[PBE+D3(BJ)] Se (selenium) (Pbam): N(E) within ~0.2 eV of EF = 0.494 states/eV per atom, ΔE relative to P3121 = 102.8 meV per atom
[rev-vdW-DF2] InGa2N3 (P63/mcm): electron effective mass m* = 0.13 mₑ
[MACE-MPA-0 (machine-learned potential)] antiperovskite PdFe3N, -2.4% biaxial strain in the (001) plane: average volume per atom = 11.0 Å3/atom
[GGA-PBE] NaSb (P2_1/c): electron effective mass m* = 0.24 mₑ